| Compound | Symmetry | Theory | Result |
|---|---|---|---|
| Ta3W2Ru | Cmm2 | HSE06 hybrid DFT | atomic volume 16.4 Å³/atom |
| ScInF4 | C2/c | DFT (PBEsol) | hole effective mass m_h* harmonically averaged over directions 0.928 m_e; Voigt–Reuss–Hill shear modulus 19.31 GPa; VRH Young's modulus 45.34 GPa; Voigt-Reuss-Hill Poisson ratio ν_VRH 0.174; longitudinal wave velocity of the polycrystalline aggregate 3.477 km s⁻¹ |